Simulation summary

* SnSi3 in P-4m2, +3% biaxial strain in the (001) plane: PET-OMat-S (machine-learned potential) (remark: without LO-TO splitting) top zone-centre optical mode 421 cm-1
* rock-salt ZrN in Fm-3m, +4.5% biaxial strain in the (110) plane: PBEsol (remark: without LO-TO splitting) top zone-centre optical mode 477 cm-1
* antifluorite Li2Se in No. 225: r2SCAN (remark: without LO-TO splitting) top zone-centre optical mode 348 cm-1
* NbSi3C2Ge2 in No. 35: PET-OMAD-S (machine-learned potential) (remark: without LO-TO splitting) top zone-centre optical mode 754 cm-1